Calculated properties

Crystal, Space group, System, Method, Remark, Result
the aqueous equilibrium [Al(H3SiO4)(H2O)5]²⁺ + H3SiO4⁻ ⇌ [Al(H3SiO4)2(H2O)4]⁺ + H2O, -, "ligand, in any protonation state: silicate", ωB97M-V/SMD//B3LYP-D4 with no outer waters, this method missed its lab check; the method's mean absolute error on like measurements is 8.1 log units, decadic logarithm of the complexation constant at 25 °C 16.9; ΔG° of reaction at 25 °C -96.3 kJ mol⁻¹
α-quartz silica, P3221, "complex of a substitutional tin impurity at the silicon site and a substitutional fluorine impurity at the oxygen site, charge 0, spin 1/2, about C1 symmetry, nucleus: F with 1 Si at 1.58 Å, part of the defect, 2.9 Å from the atom with the most spin", r²SCAN on HSE06 geometries, -, net spin within the atom's Voronoi cell 0.000 electrons
the reaction Rh(hfac)(CO)* → Rh(hfac)* + CO* on Rh(111), -, hfac: hexafluoroacetylacetonate, harmonic transition-state theory on RPBE//rev-vdW-DF2, -, "log10(k_1/s⁻¹), forward step, T = 200 °C 6.8; log10(k_1/s⁻¹), forward step, T = 300 °C 7.8; log10(k_1/s⁻¹), forward step, T = 400 °C 8.5; base-10 logarithm of the per-site reverse rate constant in s⁻¹ at 300 °C and unit coverages 9.8"
the gas-phase addition Nb((CH3)3CN)(N(CH3)2)3 + H2O → Nb((CH3)3CNH)(N(CH3)2)3(OH), -, -, r²SCAN-D4//ωB97X-D3(BJ), not checked against measurements, enthalpy change of the reaction at 298 K -71.2 kJ mol⁻¹
otherwise H-terminated Si(001)-(2×1), -, "reaction SiH2CH3* + H* → SiH2* + CH4(g) (elimination from an adsorbed fragment; the group's CH3 leaves with the other site's H) at neighbouring atoms of two dimers in one row (Si-SiH2CH3 and Si-H), 2.36 nm² cell", transition-state theory on rev-vdW-DF2//r²SCAN+rVV10, not checked against measurements, log10[k(400 °C)/s⁻¹] -7.5; log10[k(600 °C)/s⁻¹] -2.9; log10[k(800 °C)/s⁻¹] 0.0; log10[k(1000 °C)/s⁻¹] 2.0
H-covered Si(001)-2×1, -, "reaction Si3H8(g) + H* → SiH3* + Si2H6(g) (exchange with a surface group; the molecule's Si atom gives one of its own H atoms to the leaving group, and takes the surface's) at a surface Ge atom next to Si, 2.36 nm² cell", r²SCAN+rVV10, -, minimum possible magnitude of the imaginary frequency at the saddle point 68 cm⁻¹
"fluorinated α-Al2O3(0001), with 10.2 F per nm²", -, "ligand transfer F* + AlCl(CH3)2 → CH3* + AlFCl(CH3), which hands CH3 to a top Al atom (originally bonded to 2 O and 2 F), 1.37 nm² cell", r²SCAN+rVV10, the starting site has a lower form, "length of the C–Al bond formed in the reaction, in the product geometry 1.91 angstrom"
β-silicon nitride, -, "complex of a substitutional phosphorus impurity at the silicon site and a substitutional oxygen impurity at the nitrogen site, charge +1, spin 1/2, on the N site with 3 Si at a mean 1.73 Å, about Cs symmetry, nucleus: O with 2 Si at 1.65 Å, part of the defect, 3.04 Å from the atom with the most spin", DD-PBE0 on HSE06 geometries, this charge is never the stable one, ¹⁷O Fermi contact term 0.56 MHz; anisotropic ¹⁷O hyperfine coupling constant b (A∥ = a + 2b) -0.13 MHz; nuclear quadrupole coupling constant of ¹⁷O -5.52 MHz; net spin within the atom's Voronoi cell -0.001 electrons
bulk SrF2, Fm-3m, etch reaction SrF2(s) + pyridine(g) → SrF2(py)(g) (py = pyridine), r²SCAN+rVV10, -, "overall reaction energy, normalized per atom removed 3.68 eV"
conversion of singlet octahedral [GaCl(OH)(H2O)4]⁺ to singlet trigonal bipyramidal [GaCl(OH)(H2O)3]⁺ in aqueous solution, -, balanced by liquid water, ωB97M-V/SMD//B3LYP-D4 with no outer waters, not checked against measurements, "standard Gibbs energy change (ΔG°, 25 °C) -0.8 kJ mol⁻¹"
Pt-substitutional Ni in freestanding ML 1T-PtS2, -, -, DFT-HSE06, "may be a broken-symmetry spin state; such sites, shapes and spins missed their lab check", "spin magnetic moment per supercell, charge state +1 1 Bohr magnetons"
amorphous InGaZnO4 (cooled at 270 K/ps), -, "Ga atom (with a share of the trapped electrons; neighbours O at 1.89, 1.92, 2.09 and 2.28 Å; nearest metal In at 3.01 Å; 1.72 Å from the defect) at an O vacancy (charge 0; the missing O was bonded to 2 In and 1 Ga; nearest metals Ga at 1.7 Å, In at 2.0 Å, In at 2.5 Å, Zn at 2.9 Å and In at 3.0 Å)", r²SCAN ΔSCF, not checked against measurements; a learned potential made the glass, XPS chemical shift ΔE_b of the Ga 2p level relative to its mean in the defect-free film -0.18 eV
a vacancy of Bi in free-standing monolayer BiOCl, -, -, rev-vdW-DF2, the same atoms are lower as another defect; its spin or shape changed in this method; not checked against measurements, "ΔH_f (neutral, Δμ_Bi = 0, bulk Bi reference) 6.81 eV"
clean Ru(0001) surface, -, "reaction SiMe3(NHSiMe3) → C6H18NSi2* + H* (by C-H scission; SiMe3(NHSiMe3) = hexamethyldisilazane), 1.01 nm² cell, gas at 10 Pa", transition-state theory on rev-vdW-DF2//r²SCAN+rVV10, this method missed its lab check on sticking probabilities; with estimated vibrations, "activation energy of the reaction from the adsorbed state, from the local Arrhenius slope at 250 °C 0.28 eV; log10 of the rate constant from the adsorbed state in s⁻¹ at 250 °C 7.9; log k_b (base 10, backward reaction, s⁻¹) at 250 °C 0.3; base-10 logarithm of the reactive sticking coefficient, 250 °C -2.6"
monoclinic (P21/c) Hf0.5Zr0.5O2 with Sc on 6.25% of the cation sites and compensating vacancies on 1.56% of the O sites, -, "clamped to the polar phase's (111) plane at -1% biaxial strain, in its own lowest orientation, one quasi-random Hf15Zr15Sc2O63 cell", HSE06 on r²SCAN+rVV10 geometries, not checked against measurements; the monoclinic phase is strongly distorted, calculated band-gap energy (counting any defect levels) 5.3 eV
gaseous SO2Br2⁺, -, "doublet, cation of: dibromodioxosulfur", ωB97X-D3(BJ), -, S partial atomic charge (Hirshfeld) 0.55 e; q_Hirshfeld per O atom -0.15 e; q_Hirshfeld per Br atom 0.37 e; Hirshfeld spin density on S 0.01; Hirshfeld ρ_s per O atom -0.01; Hirshfeld ρ_s per Br atom 0.51
second transition state in the aqueous cleavage of the Si-N bond of SiH2(NH2)-NHSiH3 (a cluster model of hydrogen-rich nitride or polysilazane) by HF2⁻, -, "3 further explicit waters, etchant at 1 mol/L, associative path; at this point: Si-F forms", ωB97M-V/SMD//B3LYP-D4, -, Si-N Wiberg bond order (bond to the leaving group) 0.73; charge of the central Si in Knizia's intrinsic atomic orbital scheme 1.29 e; leaving N atom charge (IAO) -1.20 e; forming-bond Si–F Wiberg index 0.14
otherwise hydrogen-covered germanium (110) face, -, "band of the bend of GeH bonded to three Ge (4 modes per cell) at the reacting site before the step GeH3* → GeH* + H2(g) (at two bonded surface atoms (Ge-GeH3 and Ge-H)), 1.4 nm² cell", rev-vdW-DF2, not checked against measurements, out-of-plane IR intensity per cell 2.7 km/mol
gaseous NbCl2⁻, -, "triplet, anion of: niobium dichloride", B2GP-PLYP-D3(BJ)//ωB97X-D3(BJ), a ground state's spin is unsure, change in electronic energy from triplet to quintet 0.01 eV
reaction 5 Al(CH3CH(CH2)CH3)3(g) + 2 Co(CO)3(NO)(g) → Co2Al5(s) + 15 CH3C(CH2)CH3(g) + 6 CO(g) + 15/2 H2(g) + 2 NO(g), -, -, RPBE//rev-vdW-DF2, "this method missed its lab check, putting depositions too far uphill", "electronic energy of reaction 10.90 eV; Δ_rG at 200 °C, p_i = 1 bar for every gas -7.77 eV; Δ_rG at 300 °C, p_i = 1 bar for every gas -11.12 eV; Δ_rG at 400 °C, p_i = 1 bar for every gas -14.47 eV"
reaction NbCp(CO)4(g) + 2 SiH3CH3(g) → NbSi2(s) + 5/3 CH3CCH(g) + 4 CO(g) + 7/6 H2(g) + 2 CH4(g), -, -, CCSD(T) with measured sublimation enthalpies and rev-vdW-DF2's formation energy of the solid, -, heat of reaction at 298 K (ΔH) 1.62 eV
"TiN(111) covered by 2/3 ML O + 1/3 ML OH, both on the N sites that continue the bulk lattice", -, "adsorbed product of the step O-H* + SiMe3(NMe2) → O-SiMe3* + HNMe2, coverage 1.08 per nm²", r²SCAN on r²SCAN+rVV10 geometries, an idealized termination; the product may have lower forms, Φ (with adsorbate) 3.64 eV
Ga2O3 in the amorphous phase, -, "H atom (neighbours Ga at 1.54 Å (which has 3 O); nearest O at 2.57 and 2.65 Å) at interstitial H (charge -1; as H on metal; nearest metals Ga at 1.5 Å, Ga at 2.7 Å, Ga at 2.9 Å, Ga at 3.1 Å and Ga at 3.4 Å)", DFT-r2SCAN, "such values missed their lab check, which had only other elements; a learned potential made the glass; usually not the lowest form at this charge", nuclear quadrupole coupling constant C_Q of ²H 0.080 MHz; quadrupolar asymmetry parameter η_Q 0.10
Pca2₁ ZrO2 with Y on 6.25% and Nb on 6.25% of the cation sites, -, "stress-free, one quasi-random Zr28Y2Nb2O64 cell, uniform polarization reversal with oxygen crossing the cation planes, through Pbcm", DFT (LDA), not checked against measurements, "barrier height for polarization switching 125.0 meV per formula unit; relative energy of the reversed state (initial state = 0, dopants not redistributed) 0.4 meV per formula unit; ferroelectric polarization P_s along c, half of the total reversal 2P_s 66.1 μC/cm²"